DFT results

Task: estimate the AM05 result for Ni3PtGe2Si2 (No. 6) (+3.6% biaxial strain in the (100) plane, other dimensions held).
Answer: DOS within ~0.2 eV of E_F 0.353 states/eV per atom, E_strained − E_unstrained 35.53 meV per atom and mean in-plane stress σ_∥ (positive = tensile) 10.66 GPa

Q: What does PBE give for Ag3Cu2CoSn2 (R3m)?
A: The DOS within ~0.2 eV of E_F is 0.534 states/eV per atom, the spin polarization P close to the Fermi level is -47.23 % and the largest local spin magnetic moment μ_spin is 1.387 μ_B.

Task: estimate the WC result for α-WB (I41/amd).
Answer: DOS within ~0.2 eV of E_F 0.300 states/eV per atom

Task: estimate the PBEsol result for Ni3Pt3CoMn (No. 115) (-2.25% biaxial strain in the (001) plane, other dimensions held).
Answer: DOS within ~0.2 eV of E_F 1.322 states/eV per atom and largest local spin magnetic moment μ_spin 2.850 μ_B

Task: estimate the MS2 result for Cu4Pt (No. 166).
Answer: DOS within ~0.2 eV of E_F 0.339 states/eV per atom

Q: What does WC give for BaAl4 (I4/mmm) (at 8 GPa)?
A: The DOS within ~0.2 eV of E_F is 0.246 states/eV per atom.

Q: What does rSCAN give for fcc Ir (Fm-3m) (at 10 GPa)?
A: The DOS within ~0.2 eV of E_F is 0.859 states/eV per atom and the average Fermi velocity is 8.364 10⁵ m/s.

Task: estimate the r2SCAN result for VZrHfN3 (No. 156) (+4.5% shear strain between [11-20] and [0001]) (remark: doubtful).
Answer: DOS within ~0.2 eV of E_F 0.495 states/eV per atom, E_strained − E_unstrained 13.07 meV per atom and shearing stress 8.606 GPa

Task: estimate the LDA result for B2 MnNi.
Answer: DOS within ~0.2 eV of E_F 1.084 states/eV per atom, spin polarization P close to the Fermi level -32.79 % and largest local spin magnetic moment μ_spin 3.208 μ_B

Q: What does LDA give for Co5Pd (No. 187)?
A: The DOS within ~0.2 eV of E_F is 0.867 states/eV per atom, the spin polarization P close to the Fermi level is -52.80 % and the largest local spin magnetic moment μ_spin is 1.641 μ_B.

Q: What does LDA (VWN) give for ZnIr (No. 194) (remark: doubtful)?
A: The DOS within ~0.2 eV of E_F is 0.660 states/eV per atom and the average Fermi velocity is 5.738 10⁵ m/s.

Task: estimate the rev-vdW-DF2 result for TaMo7 (C2/m) (at 8 GPa).
Answer: DOS within ~0.2 eV of E_F 0.558 states/eV per atom

Task: estimate the PBE result for CuInO (No. 67) (remark: doubtful).
Answer: DOS within ~0.2 eV of E_F 0.072 states/eV per atom

Q: What does r2SCAN give for FeOsSb3As (No. 6) (+1.5% uniaxial strain along [010])?
A: The DOS within ~0.2 eV of E_F is 0.136 states/eV per atom.

Task: estimate the PBE result for Nb2Ti7 (No. 187) (-1.6% uniaxial strain along [0001]).
Answer: DOS within ~0.2 eV of E_F 1.303 states/eV per atom, E_strained − E_unstrained 3.356 meV per atom and σ (uniaxial, tension positive) -3.364 GPa

Q: What does r2SCAN give for Cu2MgSiS4 (P-3m1)?
A: The DOS within ~0.2 eV of E_F is 0.392 states/eV per atom.

Task: estimate the PBE result for ordered TiSi0.5Ge0.5 (No. 47) (+2.4% biaxial strain in the (100) plane).
Answer: DOS within ~0.2 eV of E_F 0.664 states/eV per atom, E_strained − E_unstrained 9.598 meV per atom and mean in-plane stress σ_∥ (positive = tensile) 3.918 GPa

Q: What does PW91 give for NbHf (No. 166)?
A: The DOS within ~0.2 eV of E_F is 1.490 states/eV per atom and the average Fermi velocity is 4.727 10⁵ m/s.

Q: What does LDA give for Nb2ZrN3 (No. 164)?
A: The DOS within ~0.2 eV of E_F is 0.441 states/eV per atom.

Task: estimate the PBEsol result for CuPdCo (No. 164) (+1.5% biaxial strain in the (0001) plane, other dimensions held).
Answer: DOS within ~0.2 eV of E_F 0.972 states/eV per atom, spin polarization P close to the Fermi level -64.09 %, largest local spin magnetic moment μ_spin 1.885 μ_B and E_strained − E_unstrained 6.196 meV per atom

Task: estimate the PBEsol result for L10 FeNi (P4/mmm) (+2% biaxial strain in the (001) plane, other dimensions held).
Answer: DOS within ~0.2 eV of E_F 0.653 states/eV per atom, average Fermi velocity 4.571 10⁵ m/s, spin polarization P close to the Fermi level -45.26 %, largest local spin magnetic moment μ_spin 2.608 μ_B, E_strained − E_unstrained 11.27 meV per atom and mean in-plane stress σ_∥ (positive = tensile) 8.301 GPa
As measured, unstrained Fe0.5Ni0.5 (alloy, Fm-3m) has an ordered moment of 2.54 μB (single crystal, for Fe, 300 K, disordered, neutron scattering).

Q: What does PBEsol give for cubic Laves phase LaAl2?
A: The DOS within ~0.2 eV of E_F is 0.642 states/eV per atom.

Task: estimate the PBEsol result for VHf7 (No. 187) (-1% biaxial strain in the (0001) plane) (remark: doubtful: the average over energy may be far from the value at the Fermi level itself, and can even change the other way).
Answer: DOS within ~0.2 eV of E_F 1.213 states/eV per atom

Q: What does PBE+SOC give for CuBa (No. 221)?
A: The DOS within ~0.2 eV of E_F is 0.967 states/eV per atom, the average Fermi velocity is 5.058 10⁵ m/s and the total energy with respect to the P63/mmc structure is 143.7 meV per atom.